Calculated properties

crystal, space group, method, n-type carrier mobility at 900 K computed with AMSET [cm²/Vs], AMSET power factor at 900 K and optimal electron doping [μW/(cm K²)], Seebeck coefficient calculated with AMSET at 900 K and an electron concentration of 10¹⁹ cm⁻³ [μV/K], "zT_max (n-type, 900 K, assumed κ_lat)", electron drift mobility along the second-best axis at T = 900 K from AMSET [cm²/Vs], polar optical phonon scattering rate of electrons in the pure crystal at 900 K [per ps]
triclinic Bi3Mo2AsO12, P1, "AMSET without the carriers' screening of phonons (r2SCAN's bands fitted to HSE06's, with spin-orbit coupling)", 1, 1.7, -529, 0.14, 0.0, 1265.5
orthorhombic CaCd2Se3, Imm2, "AMSET without the carriers' screening of phonons (r2SCAN's bands fitted to HSE06's, with spin-orbit coupling)", 34, 3.9, -249, 0.28, 31, 214.9
CdZn4Se5, I-4m2, "AMSET without the carriers' screening of phonons (r2SCAN's bands fitted to HSE06's, with spin-orbit coupling)", 90, 5.1, -198, 0.35, 92, 118.4
rhombohedral In6TeO12, R-3, "AMSET without the carriers' screening of phonons (r2SCAN's bands fitted to HSE06's, with spin-orbit coupling)", 21, 2.5, -243, 0.18, 21, 335.2